Calculated properties

Mo(CH₂CHCH₂)₄ (g) + 12 HCOOH (g) = Mo (s) + 24 CO (g) + 22 H₂ (g) by ωB97M-V with measured sublimation enthalpies (remark: this method missed its lab check) => reaction enthalpy at 298 K 17.05 eV